Simulation summary

crystal  symmetry  system  functional  remark  formation energy [eV]
trigonal PdScY  P31m  neutral scandium vacancy (V_Sc), 27-atom supercell, referenced to the pure elements  MACE-MPA-0 (machine-learned potential)  -  1.34
monoclinic PtRhMg6  C2/m  neutral platinum on the magnesium site (Pt_Mg) (4-fold site), 32-atom supercell, referenced to the pure elements  WC  doubtful: it includes the strain energy of another functional's geometry  -0.47
tetragonal In4SbSe3  I4/mmm  neutral selenium vacancy (V_Se) (site 1 of 2), 32-atom supercell, referenced to the pure elements  PET-MAD-S 1.6 (machine-learned potential)  -  1.88
tetragonal Co2Ge (dicobalt germanide)  P4/nmm  neutral germanium on the cobalt site (Ge_Co) (9-fold site), supercell size: 24 atoms, chemical potential limit: Co-rich  DFT-r2SCAN  doubtful: it includes the strain energy of another functional's geometry  0.92
rhombohedral ZnCu2RuSc4  R-3m  neutral copper on the ruthenium site (Cu_Ru), 32-atom supercell, referenced to the pure elements  OFR2  doubtful: it includes the strain energy of another functional's geometry  0.72
tetragonal ZrScMg  P4/nmm  neutral scandium on the zirconium site (Sc_Zr), 24-atom supercell, referenced to the pure elements  SevenNet-0 (machine-learned potential)  -  0.02
orthorhombic Pb2CsCl5  Immm  neutral cesium vacancy (V_Cs), 32-atom supercell, referenced to the pure elements  DFT-PBEsol  -  4.77
monoclinic Pd2PtRu3Si3  Pm  neutral platinum vacancy (V_Pt), 36-atom supercell, referenced to the pure elements  DFT-PBEsol  -  1.52
MnIn2SnO6  R3  neutral Mn interstitial, 40-atom cell, from the pure elements  DFT-PBEsol  -  3.54
triclinic SnSi5C2Ge4  P1  neutral germanium vacancy (V_Ge) (site 2 of 4), 24-atom supercell, referenced to the pure elements  DFT-PBEsol  -  -0.75
cubic SnPdBa  P2_13  neutral interstitial hydrogen (H_i), 24-atom supercell, referenced to the pure elements  r2SCAN+SOC  doubtful: it includes the strain energy of another functional's geometry  -0.10
In2Ga5P2As5  Imm2  neutral P-on-In antisite (next to 4 As), 28-atom cell, from the pure elements  r2SCAN+SOC  doubtful: it includes the strain energy of another functional's geometry  2.42
Rh5CuAl4  P4/mmm  neutral Al-on-Cu antisite, 40-atom cell, from the pure elements  MACE-MPA-0 (machine-learned potential)  -  -2.42
triclinic Rh3Ir2  P-1  neutral rhodium vacancy (V_Rh) (site 3 of 3), supercell size: 30 atoms, chemical potential limit: Rh-rich  DFT (LDA)  doubtful: it includes the strain energy of another functional's geometry  2.65
hexagonal ZnCdMgO3  P6_3mc  neutral zinc vacancy (V_Zn), 48-atom supercell, referenced to the pure elements  r2SCAN+D3(BJ)  -  6.49
cubic AlV15  Pm-3m  neutral vanadium vacancy (Vac_V) (site 3 of 4), supercell size: 32 atoms, chemical potential limit: Al-rich  DFT (LDA)  doubtful: it includes the strain energy of another functional's geometry  3.27
tetragonal GaZnPd2Sr  I-4m2  neutral interstitial oxygen (O_i), 25-atom supercell, referenced to the pure elements  DFT-HSE06  doubtful: it includes the strain energy of another functional's geometry  -2.21
CoNiCu3Al5  P4mm  neutral Al-on-Co antisite, 40-atom cell, from the pure elements  DFT-PBEsol  -  2.13
Ta3Mo  P-1  neutral Ta vacancy (site 3 of 3), 32-atom cell, Ta-rich  PET-MAD-S 1.6 (machine-learned potential)  -  3.18
Ta4CuTe4Se4  I-4m2  neutral B interstitial, 26-atom cell, from the pure elements  BEEF-vdW  doubtful: it includes the strain energy of another functional's geometry  1.58
V2Se3  C2/m  neutral Se vacancy (site 1 of 3), 30-atom cell, V-rich  rVV10  -  1.90
Fe5Ni6Si  C2/m  neutral Fe vacancy (next to 3 Fe, 8 Ni and 1 Si), 24-atom cell, from the pure elements  DFT-r2SCAN  -  1.61
tetragonal Al5Ta4  I4/mmm  neutral aluminum vacancy (V_Al) (next to 8 Al and 4 Ta), supercell size: 27 atoms, chemical potential limit: Ta-rich  r2SCAN+SOC  doubtful: it includes the strain energy of another functional's geometry  1.39
V6SnGe  Pm-3  neutral Sn vacancy, 32-atom cell, from the pure elements  BEEF-vdW  -  3.47
monoclinic Mo3Nb2S7Se3  Cm  neutral niobium on the molybdenum site (Nb_Mo) (next to 3 S and 3 Se), 45-atom supercell, referenced to the pure elements  r2SCAN+D3(BJ)  -  -0.67
trigonal Nb2Ba3LiO9  P-3m1  neutral interstitial helium (He_i), 30-atom supercell, referenced to the pure elements  DFT-PBEsol  doubtful: the cells may differ in a second way, such as a distortion that only some of them made, so their differences needn't come from the stated change  0.16
TiPd5Si  P4/mmm  neutral Pd vacancy (11-fold site), 28-atom cell, from the pure elements  MACE-MPA-0 (machine-learned potential)  -  1.92
trigonal WHfC  P31m  neutral carbon vacancy (V_C) (site 2 of 2), 27-atom supercell, referenced to the pure elements  r2SCAN+SOC  doubtful: it includes the strain energy of another functional's geometry  2.68
orthorhombic TlLiSSe  I2_12_12_1  neutral sulfur on the selenium site (S_Se), 32-atom supercell, referenced to the pure elements  DFT-PBEsol  -  -0.10
monoclinic ordered PbSe0.25Te0.75  Pm  neutral selenium on the tellurium site (Se_Te) (site 1 of 3), 32-atom supercell, referenced to the pure elements  PET-MAD-S 1.6 (machine-learned potential)  -  -0.25
trigonal PtSn4S10  P-3m1  neutral tin vacancy (V_Sn) (site 1 of 2), 45-atom supercell, referenced to the pure elements  DFT-PBEsol  doubtful: it includes the strain energy of another functional's geometry  5.55
rhombohedral ZnCd5S3Se3  R3  neutral cadmium vacancy (V_Cd) (site 1 of 3), 24-atom supercell, referenced to the pure elements  DFT-HSE06  doubtful: it includes the strain energy of another functional's geometry  4.35